Calculations on the ordered GaAs0.2Sb0.8(100) surface (space group Imm2) (6.5 Å film) with PBE yield an electron affinity of 4.5 eV.
Calculations on a neutral O vacancy defect (Vac_O) in anatase titanium(IV) oxide (30-atom cell, O-rich) with vdW-DF (remark: doubtful: it includes the strain energy of another functional's geometry) yield a formation energy E_f of 5.3 eV.
With r2SCAN, we obtain for the NiPtGeSi(100) surface (space group Pmn2_1) (3.6 Å film) (remark: doubtful: it includes the strain energy of another functional's geometry) an E_surf of 1.2 J/m2.
Calculations on an Al atom occupying a Zn lattice site (Al_Zn) in ordered Cd0.5Zn0.5Se (space group P-4m2) (1 in 8) with PET-OMAD-S (machine-learned potential) yield an energy of substitution of -0.1 eV.